Si(110), with one H on each top Si atom, etch step (*Si)SiH3 → *SiH + SiH2(g) (SiH2 leaving; once the site has reacted with 2 H2), 1.25 nm² cell
functional: r2SCAN+rVV10
remark: its k-points omit Γ, so the gap may be too wide
highest occupied level of the slab relative to the vacuum level before reaction: -5.33 eV
position of the slab's lowest empty level prior to reaction, with the vacuum level set to zero: -3.22 eV